When CH3CH2CH* dissociation to CH3CH2C* + H* at the (211) surface of rhodium is calculated with rev-vdW-DF2 (remark: not checked against measurements), the ΔE of reaction with adsorbates at infinite separation is -0.59 eV.

When the reaction AlH3(N(CH3)3)* → AlH3* + N(CH3)3* on Ru(0001) precovered with 13.8 Al per nm² (1.02 nm² cell) is calculated with harmonic transition-state theory on RPBE//rev-vdW-DF2 (remark: the surface itself rearranges; no saddle, as the path falls straight to the products; may be too fast, as any rise to the separated fragments isn't counted), the log10 of the probability of reaction per surface impingement from the gas at 300 °C is -6.1.

We ran transition-state theory on rev-vdW-DF2//r2SCAN+rVV10 on the reaction NMe2* → MeN=CH2* + H* (ligand's decomposition on a metal; following HNMe2 → NMe2* + H) on clean (111) surface of Ir (cell cross-section 1.02 nm² parallel to the surface) and found that its log10 of the rate constant in s⁻¹ at 100 °C is 8.2, its log10 of the rate constant in s⁻¹ at 200 °C is 9.2, its log10 of the rate constant in s⁻¹ at 300 °C is 9.8 and its log10 of the rate constant in s⁻¹ at 400 °C is 10.2.

We ran GGA-PBEsol on rs-Al0.83Sc0.17N with 12.5 cation% Lu (σ = 0, single SQS configuration, Al34Sc8Lu6N48) (remark: the same calculation in r2SCAN+rVV10 missed its lab check) and found that its relative energy with respect to the wurtzite phase is 114.4 meV per formula unit.

We ran r2SCAN-D4//ωB97X-D3(BJ) on the gas-phase ion-pair process e⁻ + Nb(OH)2 → Nb(OH)⁺ + OH⁻ + e⁻ (remark: not checked against measurements) and found that its 0 K thermochemical limit for the reaction is 10.42 eV.

When the reaction H* + H* → H2(g) (recombinative desorption) at the two atoms of one dimer (Si-H and Si-H) on H-covered Si(001)-2×1, with one Ge atom just under the site (2.36 nm² cell) is calculated with transition-state theory on RPBE//r2SCAN+rVV10 (remark: r2SCAN+rVV10 missed its lab check on barriers), the log10 of the rate constant in s⁻¹ at 400 °C is -5.0, the log10 of the rate constant in s⁻¹ at 600 °C is -0.8, the log10 of the rate constant in s⁻¹ at 800 °C is 1.9 and the log10 of the rate constant in s⁻¹ at 1000 °C is 3.7.

We ran transition-state theory on r2SCAN-D4//PBE0-D3(BJ) on the gas-phase reaction Ga(OMe)3 + H2O → Ga(OH)(OMe)2 + MeOH (remark: not checked against measurements; the saddle lies below the separated products; the reactants first form a complex; the barrier from the reactants' complex may be much higher; at the collision or kT/h limit) and found that its log10 of the pseudo-first-order rate constant in s⁻¹ at 100 Pa of co-reactant and 200 °C is 7.0.

We ran TASK on Al on Zn's site near the interface of amorphous Al2O3 on amorphous InGaZn4O7 (6.7 Å into the amorphous InGaZn4O7 from interface 1) (remark: one site in one model; shallow levels aren't counted) and found that its charge state stable throughout the band gap of amorphous InGaZn4O7 is 1 e.

We ran ωB97X-D3(BJ) on the transition state of the gas-phase ligand exchange WO2Cl2 + SiH3N(CH3)2 → WO2(N(CH3)2)Cl + SiH3Cl (along the singlet reaction coordinate) and found that its bond-breaking W···Cl distance is 2.75 Å, its bond order (Mayer) of the W–Cl bond undergoing cleavage is 0.30, its bond-breaking Si···N distance is 2.32 Å, its bond order (Mayer) of the Si–N bond undergoing cleavage is 0.32, its W-N distance (forming bond) is 2.02 Å and its Mayer bond order of the incipient W···N bond is 0.80.

We ran r²SCAN on L12 NbZn3 in Pm-3m (remark: not checked against measurements) and found that its ρλ at constant λ is 15.0 ×10⁻¹⁶ Ω m².

We ran r²SCAN on an ordered alloy with Be on 1 of 8 Al sites in aluminum nitride in P63mc (wurtzite phase, neutral Al7BeN8 cell with P3m1 symmetry, sheared on the (10-10) plane in the [-12-10] direction, all other stresses relaxed to zero) and found that its volumetric strain at a shear strain of 1.4% is 0.0 %, its volumetric strain at a shear strain of 3.5% is 0.0 %, its volumetric strain at a shear strain of 7% is -0.1 %, its volumetric strain at a shear strain of 10.5% is -0.2 %, its volumetric strain at a shear strain of 14% is -0.6 % and its volumetric strain at a shear strain of 17.5% is -1.0 %.

We ran DD-PBE0 on r2SCAN geometries on Ru_i in amorphous Nb2O5 (in charge state 0, mean value across supercells) (remark: not checked against measurements; a learned potential made the glass) and found that its migration barrier over 10 Å from the lowest-energy site is 2.27 eV.